DFT results

Q: What does the study of doping limits (r2SCAN, against HSE06's band edges) give for AgMg2GaS4 (I-42m)?
A: The E_CBM − E_pin for n-type doping is 0.847 eV and the p-type Fermi level limit above E_v is 0.83 eV.

Task: estimate the DFT (r2SCAN) result for Zr3BiTe (P2_1/m).
Answer: ΔE_f -0.66 eV atom⁻¹